DFT results

r²SCAN+rVV10 gives bilayer As2O3 a work of separation W<sub>sep</sub> of 0.292 J/m^2, a tangential interface stiffness (K<sub>t</sub>) of 25.0 GPa/nm and a z<sub>min</sub>(upper-layer nuclei) − z<sub>max</sub>(lower-layer nuclei) of 2.56 angstrom. HSE06 + spin-orbit coupling predicts that the interface of SiGe (Ge content 31.25%) with SiSn (Sn content 12.5%) (substrate: Si(110)) has a conduction band offset ΔE<sub>c</sub> (positive if lower in Si<sub>0.6875</sub>Ge<sub>0.3125</sub>) of -0.291 eV, a valence band offset ΔE<sub>v</sub> (positive if lower in Si<sub>0.875</sub>Sn<sub>0.125</sub>) of -0.188 eV, a calculated energy gap of Si<sub>0.6875</sub>Ge<sub>0.3125</sub> of 0.848 eV and a calculated energy gap of Si<sub>0.875</sub>Sn<sub>0.125</sub> of 0.370 eV. r²SCAN+rVV10 predicts that Fm-3m Ir(111) on I4/mmm Ba2ZnN2(110) (remark: this method failed a lab check: work of separation) has a W<sub>sep</sub> of 1.94 J/m^2. r²SCAN+rVV10 gives monolayer WSe2 on Zr(10-10) (remark: the sheet didn't stay whole) an unrelaxed separation energy per unit area of 1.84 J/m^2, an interlayer distance of 2.26 angstrom, a work function Φ of the contact of 3.82 eV and a vacuum level shift on adding the 2D layer of 0.465 eV. r²SCAN+rVV10 gives Fd-3m YPt2(100) on I-42d MgSiAs2(101) a minimum interfacial distance of 2.43 angstrom and a potential step due to the interface dipole of -0.0896 eV. r²SCAN+rVV10 gives a Ru(0001)/BaBr<sub>2</sub>(001) junction a minimum interfacial distance of 2.65 angstrom and a potential step due to the interface dipole of 1.80 eV. HSE06 + spin-orbit coupling predicts that the interface of CdSSe (Se content 62.5%) with InAlAs (In content 81.25%) (substrate: Zn<sub>0.0625</sub>Cd<sub>0.9375</sub>Se(110)) (remark: this method failed a lab check: barrier for electrons) has a conduction band offset ΔE<sub>c</sub> (positive if lower in CdS<sub>0.375</sub>Se<sub>0.625</sub>) of -0.0764 eV. HSE06 with r²SCAN's spin-orbit shift gives a MoTeS/PtSeTe heterobilayer (remark: unreliable, as it has next to no gap) a calculated energy gap of PtSeTe of 1.13 eV and a calculated energy gap of MoTeS of 1.49 eV.